transition-state theory on r2SCAN+rVV10 run on bare Ru(0001), RuO4 adsorbed on a full inhibitor layer of hexafluoroacetylacetone (enol) (bound by Hhfac → C5HO2F6* + ½ H2; 2.5 per nm²), 1.57 nm² cell (remark: not checked against measurements; it binds more strongly between the inhibitors; with estimated vibrations) finished: kB T² d ln k_des/dT for molecular desorption at 250 °C = 0.28 eV, log10 A (s⁻¹), molecular desorption, 250 °C = 15.4, log10[k_des,mol (s⁻¹)] at 150 °C = 12.0, log10[k_des,mol (s⁻¹)] at 250 °C = 12.7, log10[k_des,mol (s⁻¹)] at 350 °C = 13.1